Calculated properties

Sc₂GaBAl₄N₈ (I4̄m2, #119)
functional: LDA
remark: doubtful: it includes the strain energy of another functional's geometry
E_mix (ref. ScGaAl₂N₄ and ScBAl₂N₄, both P4̄2m): 36.16 meV atom⁻¹